The reaction HfCp(OMe)3 → Hf(C5H5)(OMe)2* + OMe* (HfCp(OMe)3 = (cyclopentadienyl)trimethoxohafnium) at a full inhibitor layer of butanethiol (bound by BuSH → C4H9S* + ½ H2; 5.7 per nm²), less one molecule per cell, on clean Ru(0001) (1.57 nm² surface unit cell, gas-phase pressure of 10 Pa) was studied in transition-state theory on optB88-vdW//r2SCAN+rVV10 (remark: not checked against measurements; from a constrained structure, not a true saddle; with estimated vibrations), where its log10 of the rate constant of the reaction from the adsorbed state in s⁻¹ (250 °C) equals -26.1. The reaction O-H* + Ru(EtCp)2 → O-Ru(EtCp)* + EtCpH (Ru(EtCp)2 = bis(ethylcyclopentadienyl)ruthenium) at a full inhibitor layer of aniline (bound by aniline + OH* → C6H6N* + H2O; 3.6 per nm²) on wurtzite CoO(0001) with 5.7 bridging OH per nm² (a model of native cobalt oxide) (1.40 nm² surface unit cell, gas-phase pressure of 10 Pa) was studied in transition-state theory on optB88-vdW//r2SCAN+rVV10 (remark: not checked against measurements; a higher saddle may lie on the way; an unconfirmed saddle; other bonds change too; this method nearly closes the oxide's gap; with estimated vibrations), where its log10 of the rate constant of the reaction from the adsorbed state in s⁻¹ (250 °C) equals -14.1.